Relaxed structures from a DFT study of W on Ir's site at the 1/2⟨110⟩ 60° dislocation in Ir (Fm-3m)

They can include metastable forms and reference structures, such as a clean host or a free molecule. Learned potentials proposed many of the starting structures, and made any amorphous part.

The defect in the dipole's cell (Ir629W), relaxed in PBEsol with the first 417 atoms held:
630
Lattice="41.2196 0 -0.6772 1.2199 26.5685 0.7014 0 0 8.1259" pbc="T T T"
Ir 34.02 0.874 -0.262
Ir 29.19 1.041 -0.292
Ir 24.336 1.26 -0.314
Ir 38.848 0.854 -0.192
Ir 35.643 3.057 -0.193
Ir 30.854 3.17 -0.224
Ir 26.027 3.374 -0.24
Ir 32.51 5.323 -0.163
Ir 27.737 5.492 -0.171
Ir 22.82 5.698 -0.175
Ir 40.429 3.069 -0.131
Ir 37.247 5.254 -0.142
Ir 24.94 7.872 -0.109
Ir 20.484 8.04 -0.073
Ir 26.536 10.019 -0.053
Ir 16.011 7.983 0.024
Ir 21.998 10.23 -0.01
Ir 23.564 12.403 0.025
Ir 17.475 10.246 0.074
Ir 19.005 12.484 0.07
Ir 15.953 14.682 0.139
Ir 20.551 14.695 0.09
Ir 22.118 16.889 0.12
Ir 12.946 10.178 0.213
Ir 14.444 12.432 0.158
Ir 11.351 14.57 0.23
Ir 23.715 19.074 0.159
Ir 25.382 21.24 0.206
Ir 11.497 7.925 0.259
Ir 9.859 12.287 0.304
Ir 27.056 23.379 0.269
Ir 28.732 25.497 0.338
Ir 23.893 25.694 0.313
Ir 8.376 9.992 0.387
Ir 5.27 12.09 0.448
Ir 6.76 14.384 0.36
Ir 2.274 7.549 0.544
Ir 6.922 7.704 0.468
Ir 3.773 9.811 0.503
Ir 2.463 0.949 0.604
Ir 3.997 3.19 0.607
Ir 0.762 5.301 0.563
Ir 5.506 5.436 0.586
Ir 7.292 1.122 0.678
Ir 8.803 3.365 0.669
Ir 10.305 5.602 0.677
Ir 12.145 1.304 0.775
Ir 17.028 1.386 0.948
Ir 13.699 3.519 0.879
Ir 21.9 1.357 1.022
Ir 18.641 3.585 1.041
Ir 36.431 0.846 1.119
Ir 31.609 0.943 1.074
Ir 26.766 1.15 1.052
Ir 33.252 3.097 1.143
Ir 28.447 3.265 1.122
Ir 23.597 3.489 1.104
Ir 15.245 5.711 1.092
Ir 38.034 3.048 1.187
Ir 34.88 5.274 1.2
Ir 39.614 5.263 1.228
Ir 30.131 5.398 1.186
Ir 25.317 5.599 1.183
Ir 20.22 5.746 1.175
Ir 27.206 7.746 1.238
Ir 18.258 8.008 1.315
Ir 22.705 7.995 1.259
Ir 24.265 10.141 1.319
Ir 2.131 25.277 1.271
Ir 19.733 10.259 1.379
Ir 21.284 12.469 1.398
Ir 22.851 14.649 1.43
Ir 5.482 23.209 1.39
Ir 6.988 25.452 1.382
Ir 13.752 7.978 1.495
Ir 15.216 10.219 1.49
Ir 16.726 12.467 1.462
Ir 13.652 14.636 1.533
Ir 18.251 14.704 1.465
Ir 24.428 16.827 1.468
Ir 15.171 16.891 1.512
Ir 19.802 16.921 1.481
Ir 12.038 19.034 1.535
Ir 16.707 19.131 1.51
Ir 21.382 19.122 1.511
Ir 8.789 21.141 1.481
Ir 13.537 21.285 1.504
Ir 18.272 21.353 1.531
Ir 10.291 23.387 1.456
Ir 15.081 23.522 1.514
Ir 11.82 25.629 1.454
Ir 12.154 12.372 1.579
Ir 9.054 14.484 1.645
Ir 10.546 16.768 1.584
Ir 7.398 18.868 1.626
Ir 23.007 21.306 1.554
Ir 24.653 23.467 1.613
Ir 19.867 23.557 1.579
Ir 16.652 25.742 1.564
Ir 21.483 25.749 1.647
Ir 9.222 7.81 1.74
Ir 10.664 10.097 1.656
Ir 7.565 12.187 1.735
Ir 5.95 16.577 1.71
Ir 26.309 25.604 1.682
Ir 6.079 9.893 1.807
Ir 0.049 0.886 1.904
Ir 1.602 3.119 1.934
Ir 3.131 5.362 1.928
Ir 4.603 7.618 1.871
Ir 4.875 1.031 1.997
Ir 6.399 3.274 1.99
Ir 7.892 5.521 1.958
Ir 9.719 1.218 2.072
Ir 11.224 3.461 2.081
Ir 14.583 1.353 2.225
Ir 19.468 1.397 2.347
Ir 16.165 3.555 2.34
Ir 12.782 5.647 2.277
Ir 34.02 0.874 2.447
Ir 29.19 1.041 2.416
Ir 24.336 1.26 2.395
Ir 21.138 3.581 2.435
Ir 38.848 0.854 2.517
Ir 35.643 3.057 2.515
Ir 30.854 3.17 2.485
Ir 26.027 3.374 2.469
Ir 32.51 5.323 2.546
Ir 27.737 5.492 2.538
Ir 17.706 5.741 2.507
Ir 22.82 5.698 2.534
Ir 40.429 3.069 2.577
Ir 37.247 5.254 2.567
Ir 24.94 7.872 2.6
Ir 20.484 8.04 2.636
Ir 16.011 7.983 2.732
Ir 26.536 10.019 2.656
Ir 21.998 10.23 2.698
Ir 23.564 12.403 2.733
Ir 4.559 25.355 2.693
Ir 17.475 10.246 2.783
Ir 19.005 12.484 2.778
Ir 15.953 14.682 2.848
Ir 20.551 14.695 2.799
Ir 17.486 16.921 2.847
Ir 22.118 16.889 2.828
Ir 6.395 21.055 2.807
Ir 11.166 21.22 2.848
Ir 7.888 23.301 2.78
Ir 12.688 23.464 2.837
Ir 9.407 25.544 2.772
Ir 12.946 10.178 2.922
Ir 14.444 12.432 2.867
Ir 11.351 14.57 2.938
Ir 12.857 16.839 2.896
Ir 9.711 18.96 2.923
Ir 14.371 19.093 2.871
Ir 19.045 19.142 2.863
Ir 23.715 19.074 2.867
Ir 25.382 21.24 2.915
Ir 15.905 21.333 2.87
Ir 20.639 21.343 2.898
Ir 17.475 23.554 2.904
Ir 14.233 25.7 2.857
Ir 11.497 7.925 2.968
Ir 9.859 12.287 3.013
Ir 8.244 16.68 2.993
Ir 27.056 23.379 2.977
Ir 22.258 23.529 2.953
Ir 28.732 25.497 3.046
Ir 23.893 25.694 3.022
Ir 19.07 25.762 2.969
Ir 8.376 9.992 3.096
Ir 6.76 14.384 3.069
Ir 6.922 7.704 3.177
Ir 3.773 9.811 3.212
Ir 5.27 12.09 3.156
Ir 2.463 0.949 3.312
Ir 3.997 3.19 3.316
Ir 0.762 5.301 3.272
Ir 5.506 5.436 3.295
Ir 2.274 7.549 3.253
Ir 7.292 1.122 3.386
Ir 8.803 3.365 3.377
Ir 10.305 5.602 3.386
Ir 12.145 1.304 3.484
Ir 13.699 3.519 3.587
Ir 17.028 1.386 3.657
Ir 21.9 1.357 3.731
Ir 18.641 3.585 3.749
Ir 36.431 0.846 3.828
Ir 31.609 0.943 3.783
Ir 26.766 1.15 3.761
Ir 28.447 3.265 3.831
Ir 23.597 3.489 3.813
Ir 15.245 5.711 3.801
Ir 38.034 3.048 3.895
Ir 33.252 3.097 3.852
Ir 34.88 5.274 3.908
Ir 39.614 5.263 3.937
Ir 30.131 5.398 3.894
Ir 25.317 5.599 3.892
Ir 20.22 5.746 3.883
Ir 27.206 7.746 3.947
Ir 18.258 8.008 4.023
Ir 22.705 7.995 3.968
Ir 24.265 10.141 4.028
Ir 2.131 25.277 3.98
Ir 19.733 10.259 4.088
Ir 21.284 12.469 4.106
Ir 22.851 14.649 4.139
Ir 5.482 23.209 4.098
Ir 6.988 25.452 4.091
Ir 13.752 7.978 4.203
Ir 15.216 10.219 4.199
Ir 16.726 12.467 4.17
Ir 13.652 14.636 4.241
Ir 18.251 14.704 4.174
Ir 24.428 16.827 4.177
Ir 15.171 16.891 4.221
Ir 19.802 16.921 4.19
Ir 12.038 19.034 4.244
Ir 16.707 19.132 4.218
Ir 21.382 19.122 4.219
Ir 8.789 21.141 4.19
Ir 13.537 21.285 4.213
Ir 18.272 21.353 4.239
Ir 10.291 23.387 4.164
Ir 15.081 23.522 4.222
Ir 11.82 25.629 4.163
Ir 12.154 12.372 4.288
Ir 10.546 16.768 4.292
Ir 7.398 18.868 4.335
Ir 23.007 21.306 4.263
Ir 24.653 23.467 4.322
Ir 19.867 23.557 4.287
Ir 16.652 25.742 4.273
Ir 9.222 7.81 4.449
Ir 10.664 10.097 4.365
Ir 7.565 12.187 4.444
Ir 9.054 14.484 4.353
Ir 5.95 16.577 4.419
Ir 26.309 25.604 4.39
Ir 21.483 25.749 4.355
Ir 6.079 9.893 4.516
Ir 0.049 0.886 4.613
Ir 1.602 3.119 4.642
Ir 3.131 5.362 4.637
Ir 4.603 7.618 4.579
Ir 4.875 1.031 4.705
Ir 6.399 3.274 4.699
Ir 7.892 5.521 4.667
Ir 9.719 1.218 4.78
Ir 11.224 3.461 4.79
Ir 14.583 1.353 4.933
Ir 16.165 3.555 5.048
Ir 12.782 5.647 4.985
Ir 29.19 1.041 5.125
Ir 24.336 1.26 5.103
Ir 19.468 1.397 5.056
Ir 21.138 3.581 5.144
Ir 34.02 0.874 5.156
Ir 38.848 0.854 5.226
Ir 35.643 3.057 5.224
Ir 30.854 3.17 5.194
Ir 26.027 3.374 5.178
Ir 27.737 5.492 5.246
Ir 17.706 5.741 5.216
Ir 22.82 5.698 5.243
Ir 40.429 3.069 5.286
Ir 32.51 5.323 5.254
Ir 37.247 5.254 5.275
Ir 24.94 7.872 5.308
Ir 20.484 8.04 5.344
Ir 16.011 7.983 5.441
Ir 26.536 10.019 5.365
Ir 21.998 10.23 5.407
Ir 23.564 12.403 5.442
Ir 4.559 25.355 5.402
Ir 17.475 10.246 5.492
Ir 19.005 12.484 5.487
Ir 20.551 14.695 5.508
Ir 22.118 16.889 5.537
Ir 6.395 21.055 5.516
Ir 7.888 23.301 5.489
Ir 12.688 23.464 5.546
Ir 9.407 25.544 5.481
Ir 12.946 10.178 5.63
Ir 14.444 12.432 5.576
Ir 11.351 14.57 5.647
Ir 15.953 14.682 5.556
Ir 12.857 16.839 5.605
Ir 17.486 16.921 5.556
Ir 9.711 18.96 5.631
Ir 14.371 19.093 5.58
Ir 19.045 19.142 5.572
Ir 23.715 19.074 5.576
Ir 11.166 21.22 5.557
Ir 25.382 21.24 5.623
Ir 15.905 21.333 5.579
Ir 20.639 21.343 5.607
Ir 17.475 23.554 5.613
Ir 14.233 25.7 5.565
Ir 11.497 7.925 5.676
Ir 9.859 12.287 5.722
Ir 8.244 16.68 5.702
Ir 27.056 23.379 5.686
Ir 22.258 23.529 5.662
Ir 23.893 25.694 5.73
Ir 19.07 25.762 5.678
Ir 8.376 9.992 5.804
Ir 6.76 14.384 5.778
Ir 28.732 25.497 5.755
Ir 6.922 7.704 5.885
Ir 3.773 9.811 5.921
Ir 5.27 12.09 5.865
Ir 2.463 0.949 6.021
Ir 3.997 3.19 6.024
Ir 0.762 5.301 5.981
Ir 5.506 5.436 6.003
Ir 2.274 7.549 5.961
Ir 7.292 1.122 6.095
Ir 8.803 3.365 6.086
Ir 10.305 5.602 6.094
Ir 12.145 1.304 6.192
Ir 13.699 3.519 6.296
Ir 17.028 1.386 6.366
Ir 21.9 1.357 6.439
Ir 36.431 0.846 6.537
Ir 31.609 0.943 6.492
Ir 26.766 1.15 6.47
Ir 28.447 3.265 6.539
Ir 23.597 3.489 6.521
Ir 18.641 3.585 6.458
Ir 15.245 5.711 6.509
Ir 38.034 3.048 6.604
Ir 33.252 3.097 6.561
Ir 34.88 5.274 6.617
Ir 39.614 5.263 6.645
Ir 30.131 5.398 6.603
Ir 25.317 5.599 6.6
Ir 20.22 5.746 6.592
Ir 27.206 7.746 6.655
Ir 18.258 8.008 6.732
Ir 22.705 7.995 6.677
Ir 24.265 10.141 6.737
Ir 2.131 25.277 6.689
Ir 19.733 10.259 6.796
Ir 21.284 12.469 6.815
Ir 22.851 14.649 6.848
Ir 5.482 23.209 6.807
Ir 6.988 25.452 6.799
Ir 13.752 7.978 6.912
Ir 15.216 10.219 6.908
Ir 16.726 12.467 6.879
Ir 18.251 14.704 6.882
Ir 24.428 16.827 6.886
Ir 15.171 16.891 6.929
Ir 19.802 16.921 6.899
Ir 16.707 19.132 6.927
Ir 21.382 19.122 6.928
Ir 8.789 21.141 6.899
Ir 13.537 21.285 6.922
Ir 18.272 21.353 6.948
Ir 10.291 23.387 6.873
Ir 15.081 23.522 6.931
Ir 11.82 25.629 6.871
Ir 12.154 12.372 6.997
Ir 13.652 14.636 6.95
Ir 10.546 16.768 7.001
Ir 7.398 18.868 7.043
Ir 12.038 19.034 6.952
Ir 23.007 21.306 6.971
Ir 24.653 23.467 7.03
Ir 19.867 23.557 6.996
Ir 16.652 25.742 6.982
Ir 10.664 10.097 7.074
Ir 9.054 14.484 7.062
Ir 5.95 16.577 7.128
Ir 26.309 25.604 7.099
Ir 21.483 25.749 7.064
Ir 9.222 7.81 7.158
Ir 6.079 9.893 7.224
Ir 7.565 12.187 7.153
Ir 0.049 0.886 7.322
Ir 3.131 5.362 7.346
Ir 4.603 7.618 7.288
Ir 4.875 1.031 7.414
Ir 1.602 3.119 7.351
Ir 6.399 3.274 7.407
Ir 7.892 5.521 7.376
Ir 9.719 1.218 7.489
Ir 11.224 3.461 7.498
Ir 14.583 1.353 7.642
Ir 12.782 5.647 7.694
Ir 19.468 1.397 7.765
Ir 16.165 3.555 7.757
Ir 21.138 3.581 7.852
Ir 17.706 5.741 7.925
Ir 4.559 25.355 8.11
Ir 6.395 21.055 8.225
Ir 7.888 23.301 8.198
Ir 9.407 25.544 8.19
Ir 12.857 16.839 8.313
Ir 17.486 16.921 8.265
Ir 9.711 18.96 8.34
Ir 14.371 19.093 8.289
Ir 19.045 19.142 8.28
Ir 11.166 21.22 8.266
Ir 15.905 21.333 8.287
Ir 20.639 21.343 8.316
Ir 12.688 23.464 8.254
Ir 17.475 23.554 8.321
Ir 14.233 25.7 8.274
Ir 8.244 16.68 8.411
Ir 22.258 23.529 8.371
Ir 19.07 25.762 8.387
Ir 34.148 7.5 -0.119
Ir 38.822 7.467 -0.115
Ir 29.503 7.642 -0.119
Ir 35.734 9.699 -0.085
Ir 40.366 9.703 -0.111
Ir 31.114 9.809 -0.073
Ir 37.291 11.908 -0.065
Ir 38.825 14.133 -0.054
Ir 40.342 16.38 -0.076
Ir 41.804 18.629 -0.054
Ir 32.684 11.967 -0.034
Ir 28.116 12.18 -0.007
Ir 34.266 14.168 0.003
Ir 29.707 14.347 0.036
W 35.823 16.382 0.031
Ir 25.144 14.57 0.064
Ir 31.28 16.505 0.081
Ir 26.724 16.739 0.107
Ir 37.325 18.579 0.093
Ir 32.847 18.651 0.141
Ir 28.335 18.902 0.157
Ir 35.23 20.876 0.219
Ir 30.181 21.046 0.209
Ir 40.239 20.882 0.267
Ir 36.835 23.019 0.339
Ir 31.901 23.155 0.285
Ir 3.665 16.477 0.446
Ir 38.465 25.216 0.427
Ir 33.596 25.28 0.364
Ir 2.171 14.211 0.516
Ir 41.781 23.073 0.462
Ir 0.669 11.954 0.553
Ir 36.483 7.47 1.237
Ir 41.158 7.497 1.235
Ir 31.818 7.557 1.234
Ir 33.422 9.735 1.277
Ir 38.051 9.682 1.257
Ir 28.818 9.903 1.289
Ir 34.993 11.931 1.307
Ir 39.587 11.918 1.266
Ir 30.398 12.071 1.335
Ir 36.541 14.144 1.326
Ir 41.1 14.164 1.258
Ir 38.081 16.356 1.334
Ir 3.973 20.986 1.343
Ir 25.84 12.298 1.363
Ir 31.981 14.236 1.375
Ir 27.428 14.464 1.404
Ir 33.557 16.399 1.401
Ir 29.007 16.629 1.449
Ir 39.551 18.616 1.402
Ir 35.068 18.567 1.463
Ir 30.609 18.779 1.506
Ir 26.034 19 1.513
Ir 32.653 20.935 1.566
Ir 37.776 20.86 1.581
Ir 27.772 21.152 1.564
Ir 29.473 23.273 1.63
Ir 34.346 23.05 1.657
Ir 39.319 23.042 1.737
Ir 36.027 25.221 1.743
Ir 31.162 25.384 1.703
Ir 4.465 14.287 1.795
Ir 40.91 25.242 1.844
Ir 1.461 9.747 1.895
Ir 2.971 12.011 1.86
Ir 1.387 16.411 1.885
Ir 2.84 18.655 1.852
Ir 1.48 20.938 2.419
Ir 34.148 7.499 2.59
Ir 38.821 7.47 2.595
Ir 29.502 7.64 2.589
Ir 35.733 9.693 2.623
Ir 40.367 9.703 2.597
Ir 31.114 9.809 2.636
Ir 40.353 16.38 2.644
Ir 37.295 11.89 2.651
Ir 32.693 11.984 2.674
Ir 28.116 12.18 2.702
Ir 38.818 14.135 2.661
Ir 34.263 14.159 2.715
Ir 29.705 14.345 2.744
Ir 35.822 16.354 2.709
Ir 41.808 18.631 2.655
Ir 3.047 23.115 2.666
Ir 25.144 14.57 2.772
Ir 31.268 16.51 2.8
Ir 26.725 16.739 2.817
Ir 37.295 18.596 2.802
Ir 32.85 18.643 2.851
Ir 28.333 18.902 2.866
Ir 35.255 20.891 2.936
Ir 30.181 21.047 2.918
Ir 40.238 20.88 2.977
Ir 36.847 23.034 3.049
Ir 31.901 23.155 2.994
Ir 5.107 18.754 3.079
Ir 38.468 25.219 3.134
Ir 33.596 25.28 3.073
Ir 2.172 14.21 3.225
Ir 3.663 16.477 3.157
Ir 41.779 23.073 3.171
Ir 0.671 11.952 3.261
Ir 36.483 7.468 3.947
Ir 41.16 7.496 3.943
Ir 31.819 7.558 3.943
Ir 33.421 9.737 3.984
Ir 38.051 9.682 3.967
Ir 28.818 9.904 3.998
Ir 34.994 11.929 4.018
Ir 39.592 11.915 3.974
Ir 30.4 12.071 4.042
Ir 36.542 14.133 4.049
Ir 41.103 14.156 3.964
Ir 25.839 12.299 4.071
Ir 31.984 14.241 4.084
Ir 27.427 14.464 4.113
Ir 33.556 16.403 4.117
Ir 38.074 16.36 4.051
Ir 39.543 18.613 4.106
Ir 3.972 20.985 4.052
Ir 29.008 16.629 4.16
Ir 35.072 18.575 4.178
Ir 30.608 18.784 4.214
Ir 26.033 19.002 4.222
Ir 32.661 20.938 4.274
Ir 37.77 20.867 4.291
Ir 27.771 21.152 4.273
Ir 29.472 23.273 4.339
Ir 39.32 23.045 4.446
Ir 34.352 23.051 4.366
Ir 31.16 25.385 4.412
Ir 4.466 14.286 4.503
Ir 36.027 25.223 4.452
Ir 1.461 9.748 4.604
Ir 2.971 12.011 4.569
Ir 1.387 16.41 4.595
Ir 2.842 18.654 4.56
Ir 40.909 25.242 4.553
Ir 1.479 20.937 5.127
Ir 34.148 7.499 5.299
Ir 38.821 7.471 5.301
Ir 29.502 7.64 5.297
Ir 35.734 9.693 5.332
Ir 40.367 9.703 5.307
Ir 31.114 9.809 5.344
Ir 37.296 11.888 5.343
Ir 40.354 16.379 5.33
Ir 32.693 11.984 5.387
Ir 28.116 12.18 5.41
Ir 38.819 14.138 5.363
Ir 34.262 14.161 5.418
Ir 41.805 18.633 5.363
Ir 3.047 23.115 5.374
Ir 29.705 14.345 5.453
Ir 25.144 14.57 5.481
Ir 35.814 16.364 5.475
Ir 31.269 16.507 5.49
Ir 26.726 16.739 5.523
Ir 32.851 18.64 5.548
Ir 37.295 18.599 5.51
Ir 28.333 18.903 5.574
Ir 35.254 20.89 5.628
Ir 30.183 21.047 5.627
Ir 40.238 20.885 5.684
Ir 31.902 23.155 5.702
Ir 5.106 18.754 5.789
Ir 36.843 23.036 5.757
Ir 38.467 25.217 5.845
Ir 33.596 25.28 5.78
Ir 2.172 14.21 5.934
Ir 3.663 16.477 5.862
Ir 41.78 23.074 5.88
Ir 0.671 11.952 5.971
Ir 36.483 7.469 6.656
Ir 41.158 7.497 6.652
Ir 31.819 7.557 6.651
Ir 33.422 9.736 6.692
Ir 38.051 9.682 6.678
Ir 28.817 9.903 6.706
Ir 34.994 11.932 6.727
Ir 39.587 11.918 6.683
Ir 41.1 14.164 6.672
Ir 30.398 12.071 6.75
Ir 25.84 12.298 6.78
Ir 36.54 14.145 6.761
Ir 31.982 14.236 6.794
Ir 27.428 14.463 6.822
Ir 33.553 16.401 6.839
Ir 38.071 16.366 6.767
Ir 39.551 18.621 6.811
Ir 3.973 20.985 6.76
Ir 29.007 16.63 6.87
Ir 35.063 18.575 6.904
Ir 30.61 18.779 6.92
Ir 26.034 19 6.931
Ir 32.656 20.935 6.98
Ir 37.767 20.864 6.996
Ir 27.772 21.152 6.981
Ir 29.474 23.273 7.048
Ir 34.348 23.052 7.076
Ir 31.162 25.384 7.12
Ir 4.465 14.287 7.212
Ir 39.318 23.042 7.155
Ir 36.028 25.222 7.162
Ir 1.461 9.747 7.313
Ir 2.971 12.011 7.277
Ir 1.387 16.412 7.305
Ir 2.84 18.654 7.269
Ir 40.91 25.241 7.262
Ir 1.479 20.936 7.836
Ir 3.047 23.114 8.083
Ir 5.105 18.754 8.497
